DFT results

the aqueous conversion of [Ni(OH)3(H2O)3] (octahedral, doublet) to [Ni(OH)3(H2O)2] (square pyramidal, doublet), balanced by liquid water | LC-ωPBE-D3(BJ)/SMD//B3LYP-D4 with no outer waters (remark: not checked against measurements) | standard-state Gibbs free energy change (25 °C) -3.9 kJ/mol
the aqueous conversion of [Bi(H3SiO4)(H2O)7]²⁺ (dodecahedral, singlet, ligand bound by 1 O, protonated at O ×3) to [Bi(H3SiO4)(H2O)5]²⁺ (pentagonal pyramidal, singlet, ligand bound by 1 O, protonated at O ×3), balanced by liquid water; ligand, in any protonation state: silicate | ωB97M-V/SMD//B3LYP-D4 with 12 explicit outer waters and a learned potential's vibrations (remark: not checked against measurements; unsure by about 10 kJ/mol) | standard-state Gibbs free energy change (25 °C) 2.0 kJ/mol
aqueous conversion of [CeF3(H2O)3] (distorted octahedral, doublet) to [CeF3(H2O)4] (pentagonal bipyramidal, doublet), mass-balanced with liquid-phase water | PBE0-D3(BJ)/SMD//B3LYP-D4 with no outer waters (remark: not checked against measurements) | standard-state Gibbs free energy change (25 °C) 8.4 kJ/mol
the aqueous conversion of [WO(O2)3]²⁻ (roughly pentagonal bipyramidal, singlet, ligand bound by 6 O) to [WO(HO2)(O2)2(OH)]²⁻ (pentagonal bipyramidal, singlet, ligand bound by 5 O, protonated at O), balanced by liquid water; ligand, in any protonation state: peroxide | r2SCAN-D4/SMD//B3LYP-D4 with no outer waters (remark: not checked against measurements) | standard-state Gibbs free energy change (25 °C) 13.9 kJ/mol
aqueous conversion of [Ta(H3SiO4)(OH)4(H2O)] (distorted octahedral, singlet, ligand bound by 1 O, protonated at O ×3) to [Ta(H3SiO4)(OH)4] (trigonal bipyramidal, singlet, ligand bound by 1 O, protonated at O ×3), balanced by liquid water; ligand, in any protonation state: silicate | LC-ωPBE-D3(BJ)/SMD//B3LYP-D4 with no outer waters (remark: not checked against measurements) | standard-state Gibbs free energy change (25 °C) 16.8 kJ/mol
the aqueous conversion of [Sc(C4H4O6)(H2O)4]⁺ (pentagonal bipyramidal, singlet, ligand bound by 1 alcohol OH and 2 carboxyl O, protonated at alcohol O and coordinated alcohol O) to [Sc(C4H4O6)(H2O)3]⁺ (octahedral, singlet, ligand bound by 1 alcohol OH and 2 carboxyl O, protonated at alcohol O and coordinated alcohol O), balanced by liquid water; ligand, in any protonation state: L-tartrate | ωB97M-V/SMD//B3LYP-D4 with no outer waters (remark: not checked against measurements) | standard-state Gibbs free energy change (25 °C) 13.9 kJ/mol
the aqueous conversion of C5H9NO4 (singlet, protonated at amine N and carboxyl O) to C5H9NO4 (singlet, closed by a hydrogen bond from an acidic OH to another of its oxygens, protonated at amine N and carboxyl O), ligand, in any protonation state: L-glutamate | r2SCAN-D4/SMD//B3LYP-D4 with no outer waters (remark: not checked against measurements) | standard-state Gibbs free energy change (25 °C) -10.0 kJ/mol
the aqueous conversion of [ReO3Cl(H2O)2] (octahedral, singlet) to [ReO3Cl(H2O)] (trigonal bipyramidal, singlet), balanced by liquid water | ωB97M-V/SMD//B3LYP-D4 with 12 explicit outer waters and a learned potential's vibrations (remark: not checked against measurements; unsure by about 10 kJ/mol) | standard-state Gibbs free energy change (25 °C) 43.0 kJ/mol
aqueous conversion of [Co(NH3)2(OH)(H2O)3]⁺ (octahedral, quartet) to [Co(NH3)2(OH)(H2O)]⁺ (tetrahedral, quartet), mass-balanced with liquid-phase water | ωB97M-V/SMD//B3LYP-D4 with no outer waters (remark: not checked against measurements) | standard-state Gibbs free energy change (25 °C) -12.2 kJ/mol
aqueous conversion of [Mn(NO3)(OH)(H2O)4] (octahedral, sextet, ligand bound by 1 O) to [Mn(NO3)(OH)(H2O)2] (trigonal bipyramidal, sextet, ligand bound by 2 O), balanced by liquid water; ligand, in any protonation state: nitrate | ωB97M-V/SMD//B3LYP-D4 with no outer waters (remark: not checked against measurements) | standard-state Gibbs free energy change (25 °C) 2.0 kJ/mol
aqueous conversion of [Cu(C2H4NO2)2(H2O)] (square pyramidal, doublet, ligand bound by 2 amine N and 2 carboxyl O) to [Cu(C2H4NO2)2] (square planar, doublet, ligand bound by 2 amine N and 2 carboxyl O), balanced by liquid water; ligand, in any protonation state: glycinate | ωB97M-V/SMD//B3LYP-D4 with no outer waters (remark: not checked against measurements) | standard-state Gibbs free energy change (25 °C) 1.9 kJ/mol
aqueous conversion of [Cu(C6H4N3)(H2O)4]⁺ (square pyramidal, doublet, ligand bound by 1 ring N) to [Cu(C6H4N3)(H2O)5]⁺ (octahedral, doublet, ligand bound by 1 ring N), balanced by liquid water; ligand, in any protonation state: benzotriazole | ωB97M-V/SMD//B3LYP-D4 with no outer waters (remark: not checked against measurements) | standard-state Gibbs free energy change (25 °C) 0.8 kJ/mol